DFT results

rev-vdW-DF2 predicts that an arsenic-for-tellurium substitution (site 1 of 3) in WMoSTe₃ in P3m1 (1 in every 12 substituted) has a substitution energy of 0.64 eV.
r2SCAN+D3(BJ) predicts that an arsenic-for-sulfur substitution (site 2 of 3) in Cd₄S₃Te in P3m1 (1 in every 12 substituted) (remark: doubtful: it includes the strain energy of another functional's geometry) has a substitution energy of 2.02 eV.
PBEsol predicts that an oxygen-for-nitrogen substitution in Ti₂CN in Pmmn (1 in every 8 substituted) has a substitution energy of -1.87 eV.
r2SCAN+D3(BJ) gives a tellurium-for-selenium substitution (next to 3 Ta) in TaMoSe₄ in P6̄m2 (1 in every 16 substituted) a substitution energy of 0.96 eV.
r2SCAN gives a boron-for-silicon substitution (site 3 of 4) in silicon carbide in Cm (1 in every 16 substituted) a substitution energy of 1.91 eV.
TPSS predicts that a vanadium-for-chromium substitution in NaCrSe₂ in R3̄m (1 in every 7 substituted) (remark: doubtful: it includes the strain energy of another functional's geometry) has a substitution energy of -0.15 eV.
PBE predicts that In substituting for Hg in wurtzite HgS in P63mc (1 in 18) has a substitution energy of -0.77 eV.
PBEsol predicts that Sr substituting for Ba in BaH2 in Pnma (1 in 8) has a substitution energy of -0.05 eV.
PBEsol predicts that a gallium-for-tin substitution in CdSnSb₂ in R3m (1 in every 7 substituted) has a substitution energy of -0.16 eV.
SevenNet-0 (machine-learned potential) predicts that Hg substituting for Cd (next to 1 S and 3 Se) in Cd4SSe2Te in P3m1 (1 in 16) has a substitution energy of 0.92 eV.
r2SCAN gives a chlorine-for-oxygen substitution (4-fold site) in Na₄SeSO₈ in F222 (1 in every 16 substituted) a substitution energy of 1.61 eV.
SevenNet-l3i5 (machine-learned potential) predicts that a nitrogen-for-oxygen substitution in titanium dioxide in P3₁21 (1 in every 18 substituted) has a substitution energy of 4.81 eV.
r2SCAN gives a lutetium-for-zirconium substitution (4-fold site) in Zr₃GeO₈ in I4̄2m (1 in every 6 substituted) a substitution energy of 2.63 eV.
r2SCAN+rVV10 gives an arsenic-for-silicon substitution in trichromium silicide in Pm3̄n (1 in every 8 substituted) a substitution energy of 0.91 eV.
MACE-MPA-0 (machine-learned potential) predicts that a vanadium-for-titanium substitution in 1T-titanium disulfide in P3̄m1 (+1% biaxial strain in the (0001) plane, 1/9 doping) (remark: doubtful: it includes the strain energy of another functional's geometry) has a substitution energy of 1.45 eV.
PET-OMat-S+D3(BJ) (machine-learned potential) gives Sb substituting for Se in Se in P3121 (1 in 27) a substitution energy of 0.09 eV.
PBE+D3(BJ) predicts that a germanium-for-gallium substitution (site 2 of 2) in InGa₂Al₃P₆ in Pm (1 in every 4 substituted) (remark: doubtful: it includes the strain energy of another functional's geometry) has a substitution energy of 1.48 eV.
PBE predicts that a silicon-for-indium substitution (site 2 of 3) in In₃Al₂AsSb₄ in Cm (1 in every 9 substituted) (remark: doubtful) has a substitution energy of 0.93 eV.
PET-OMat-S (machine-learned potential) gives an aluminum-for-silicon substitution (site 4 of 6) in Sn₂Ge₃Si₃ in P1 (1 in every 12 substituted) a substitution energy of -0.16 eV.
LDA gives a potassium-for-cesium substitution in rock-salt cesium chloride (1 in every 16 substituted) a substitution energy of 0.30 eV.
PBE gives N substituting for C (site 1 of 6) in SnSi5C6 in P3m1 (1 in 18) a substitution energy of 0.05 eV.
r2SCAN gives an antimony-for-molybdenum substitution in TiNb₂MoN₄ in P6̄m2 (1 in every 4 substituted) a substitution energy of 5.36 eV.
PBE gives N substituting for C in TaC in F-43m (1 in 16) a substitution energy of -1.58 eV.
LDA gives a phosphorus-for-silicon substitution (next to 4 C) in GeSi₂C₂Sn in P3m1 (1 in every 8 substituted) (remark: doubtful: it includes the strain energy of another functional's geometry) a substitution energy of 1.63 eV.
BLYP gives Zn substituting for Ga (site 2 of 4) in CdGa4As4Se in Cm (1 in 12) (remark: doubtful: it includes the strain energy of another functional's geometry) a substitution energy of 0.60 eV.
PW91 gives a silicon-for-aluminum substitution in Sc₄InAl₂GaN₈ in P2/m (1 in every 4 substituted) (remark: doubtful: it includes the strain energy of another functional's geometry) a substitution energy of 1.86 eV.
PBEsol predicts that Ba substituting for K in KCl in Pm-3m (1 in 16) (remark: doubtful: it includes the strain energy of another functional's geometry) has a substitution energy of 1.18 eV.
LDA gives a zirconium-for-sodium substitution in NaBi in P4/mmm (1 in every 16 substituted) (remark: doubtful: it includes the strain energy of another functional's geometry) a substitution energy of 0.35 eV.
PET-MAD-S 1.6 (machine-learned potential) predicts that a lithium-for-copper substitution in MoIrCuAl₆ in Cm (1 in every 4 substituted) has a substitution energy of 1.13 eV.
SevenNet-l3i5 (machine-learned potential) predicts that P substituting for Te (site 2 of 2) in Cd6SSe3Te2 in P3m1 (1 in 6) has a substitution energy of 1.01 eV.
r2SCAN predicts that a tungsten-for-chromium substitution in CrFeAl₂ in P4/mmm (1 in every 8 substituted) (remark: doubtful: it includes the strain energy of another functional's geometry) has a substitution energy of 0.91 eV.
PET-OMat-S (machine-learned potential) gives boron at a substitutional site in cubic diamond (carbon) (1 in every 54 substituted) a substitution energy of 1.24 eV.